Simulation summary

| crystal | symmetry | system | theory | remark | result |
|---|---|---|---|---|---|
| *N2H4 + *F → *NH2NH + *HF on Ir(100) | - | - | harmonic transition-state theory on optB88-vdW//rev-vdW-DF2 | the same calculation in rev-vdW-DF2 missed its lab check on barriers; a lower minimum lies just before the saddle | log10 of the forward rate constant in s⁻¹ at 200 °C, per site at unit coverages 12.5; log10 of the forward rate constant in s⁻¹ at 300 °C, per site at unit coverages 12.9; log10 of the forward rate constant in s⁻¹ at 400 °C, per site at unit coverages 13.1 |
| ordered Hf0.5Zr0.5O2 | Pc | Al_{Zr}-Ta_{Hf} pair, polar orthorhombic phase, Hf and Zr in alternate (001) planes, charge -2, atom: O with 1 Al at 1.92 Å, 1 Ta at 1.98 Å and 1 Zr at 2.21 Å, 1.9 Å from the defect | DFT (r2SCAN) | - | O Bader charge q (ground state) -1.36 e; change in O Bader charge relative to the perfect crystal -0.04 e |